Calculated properties

crystal & space group & case & method & remark & result \\
\hline
HfS₂:Re (space group P-3m1) with Re substituting 2.08% of Hf, [Re_Hf] = 3.1×10²⁰ cm⁻³ & - & bulk layered compound, periodic impurities in the neutral charge state, lattice vectors from r2SCAN+rVV10 before doping, SOC off & LAK on r2SCAN+rVV10 geometries & not checked against measurements; other states lie between the host-like edges & theoretical gap between the doped cell's filled and empty bands (at the sampled k-points) 1.540 eV \\
aluminium (Al) & No. 225 & Nb randomly substituted for Al, concentration of 2.9 per 100 host sites & LDA on PBEsol geometries & - & density of states at the Fermi level 0.41 states/(eV atom) \\
gaseous TeO & - & name: tellurium monoxide & binary-encounter-Bethe (BEB) theory on G0W0 levels//ωB97X-D3(BJ) & not checked against measurements & total electron-impact ionization cross section at 10 eV 0.105 Å²; total electron-impact ionization cross section at 12 eV 0.518 Å²; total electron-impact ionization cross section at 15 eV 1.49 Å²; total electron-impact ionization cross section at 20 eV 2.95 Å²; total electron-impact ionization cross section at 30 eV 4.85 Å²; total electron-impact ionization cross section at 50 eV 6.25 Å² \\
4H-SiC(11-20) with 3.7 O per nm² adsorbed onto the initially bare surface & - & removal of one surface atom as Si(g), 1.07 nm² surface cell & HSE06//r2SCAN+rVV10 & not checked against measurements; a lower structure may exist; a rebuilt layer, which a real surface needn't reach; an upper bound & removal energy (at the easiest site found, with any ligands taken from the surface) 8.25 eV \\
diamond(111) with complete H termination of the top C atoms, one H each & - & ordered monolayer of the alkyne C12H5F17 (C-H* + R-C≡CH → C-CH=CHR*, R = 1H,1H,2H,2H-perfluorodecyl) & rev-vdW-DF2 & not checked against measurements; a small difference, which magnifies errors & reaction energy per added molecule (on going from 2.61 to 3.04 per nm², negative if favourable) -2.5 eV; reaction energy per added molecule (on going from 3.04 to 3.65 per nm², negative if favourable) -1.5 eV \\
transition state of the gas-phase ligand exchange Al(CH3CH(CH3)O)(CH3)2 + SiCl(CH3)3 → Al(CH3CH(CH3)O)(CH3)Cl + Si(CH3)4 & - & on the singlet potential energy surface & ωB97X-D3(BJ) & - & Al-C distance (breaking bond) 2.02 Å; Al-C Mayer bond order (breaking bond) 0.79; Si-Cl distance (breaking bond) 2.54 Å; Si-Cl Mayer bond order (breaking bond) 0.45; Al-Cl distance (forming bond) 2.25 Å; Al-Cl Mayer bond order (forming bond) 0.70 \\
the reaction SiF2CH3* → CH3* + SiF2* on Si-terminated HfSi(210) (axes b < c < a) & - & - & RPBE//rev-vdW-DF2 & - & activation barrier from the adsorbed reactant 1.05 eV \\
bare (110) face of In₀.₅Ga₀.₅As & - & C atom (bonded to 3 H and Si; one of 3 alike) of intact adsorbed SiMe3(NMe2), coverage = 0.69/nm2 & r2SCAN+rVV10 & the alloy is an ordered stand-in & bond length C-H 1.09 Å; bond length C-Si 1.86 Å; height above the adsorbate-free surface's top heavy atom 3.3 Å \\
crystalline MgCl₂ & R-3m & etch reaction MgCl2(s) + 2 CNCH3(g) → MgCl2(CNCH3)2(g) & rev-vdW-DF2//r2SCAN+rVV10 & only r2SCAN+rVV10 has a lab check's verdict & overall reaction energy per atom removed 0.63 eV \\
ordered Hf₀.₅Zr₀.₅O₂ & No. 7 & interstitial H atom next to a W substitutional on Hf, polar orthorhombic phase, Hf and Zr in alternate (001) planes, charge 0, spin 1/2, about C1 symmetry, nucleus: Hf with 7 O at 2.04 to 2.28 Å, 3.82 Å from the atom with the most spin & DFT-HSE06 & - & net spin on the atom (in its Voronoi cell) 0.003 electrons; net d spin on the atom (in its PAW sphere) 0.003 electrons \\
α-quartz SiO₂(0001) with 9.7 Q2 silanols (OH groups) per nm² & - & etch step (*O)SiF3 + HF(g) + HF(g) → *OH + HF(g) + SiF4(g) (HF breaking the last Si-O back bond, with a second HF as the proton's relay; once the site has reacted with 1 HF), 1.44 nm² surface cell & HSE06-D3(BJ)//r2SCAN+rVV10 & not checked against measurements; other bonds change too & reaction energy (from the separated reactants to the separated products) -0.24 eV; reaction energy (from the separated reactants to the adsorbed products, before desorption) -0.29 eV; desorption energy of both gaseous products 0.05 eV \\
amorphous indium gallium oxide with an atomic In:Ga ratio of 1:2 & - & O atom (bonded to 1 In and 2 Ga; 3.98 Å from the defect) at an O vacancy holding one H (charge -1; as H on metal; the missing O was bonded to 2 In and 2 Ga; nearest metals In at 1.8 Å, Ga at 2.0 Å, In at 2.1 Å, Ga at 2.5 Å and Ga at 3.7 Å) & HSE06 on r2SCAN geometries & such values missed their lab check; a learned potential made the glass; metals trap two of the electrons, and in HSE06 such forms are almost never as stable as charge +1 & quadrupole coupling C_Q of ¹⁷O 5.37 MHz \\